Simulation summary

1. tetragonal Pt2Si (diplatinum silicide) (space group I4/mmm), rearranged defect that started as C on the Pt site: r²SCAN (remark: not checked against measurements; a host atom left its site as it relaxed) formation energy relative to the most stable C site in the extreme Pt-rich limit, where a native defect has zero formation energy 1.53 eV, formation energy relative to the most stable C site in the extreme Si-rich limit, where a native defect has zero formation energy 0.00 eV, formation energy above that of the most favorable C site, for chemical potentials at the middle of their allowed range 0.00 eV
2. Rh (space group Fm-3m), interstitial C next to a vacancy of Rh: r²SCAN (remark: not checked against measurements) ΔEf relative to the most stable C site 1.32 eV